At the r²SCAN+rVV10 level, a neutral v(S) center in ordered Hg0.2Cd0.8S in I-4, no. 82 (S-rich) shows a defect formation energy of 2.24 eV.